F-43m ZnTe(110) on Fd-3m Si(110), fit 2 was studied in r2SCAN+rVV10 with HSE06 band edges, where its valence band step from the substrate to the film equals -0.504 eV and its conduction band step from the substrate to the film equals 0.414 eV. Experimentally, the interface of Si with ZnTe has a valence band offset of 0.85 eV (Si's edge is the higher, amorphous Si on cleaved ZnTe, photoemission) and a conduction band offset of 0.3 eV (ZnTe's edge is the higher, amorphous Si on cleaved ZnTe, photoemission).
the MgRh₂O₄(100)/SrS(100) heterointerface was studied in r2SCAN+rVV10 with HSE06 band edges, where its valence band step from the substrate to the film equals 0.378 eV and its conduction band step from the substrate to the film equals 0.0791 eV.
Within r2SCAN+rVV10 with HSE06 band edges, the InTaO₄(010)/Ba₂ZrO₄(110) heterointerface is found to have a valence band step from the substrate to the film of -1.23 eV and a conduction band step from the substrate to the film of -0.481 eV.